With r2SCAN, we obtain for W4Mo3 in I4/mmm an ε_2 at 3 eV excluding the intraband (Drude) term of 25 and an ε_2 at 5 eV excluding the intraband (Drude) term of 25. Calculations on the La-Mg-Ga compound La₃Mg₂Ga in Cmmm with r2SCAN yield an ε_2 at 0.5 eV excluding the intraband (Drude) term of 52, an ε_2 at 0.75 eV excluding the intraband (Drude) term of 30, an ε_2 at 1 eV excluding the intraband (Drude) term of 36, an ε_2 at 1.25 eV excluding the intraband (Drude) term of 41, an ε_2 at 1.5 eV excluding the intraband (Drude) term of 31 and an ε_2 at 2 eV excluding the intraband (Drude) term of 21.